NaCr₅Se₈ in P-1 by r2SCAN meta-GGA → largest local moment 3.20 Bohr magnetons, magnetization 0.60 T, magnitude of the spin polarisation P at the Fermi energy 100 %, ferromagnetic stabilization energy relative to the lowest competing magnetic order 13 meV per magnetic atom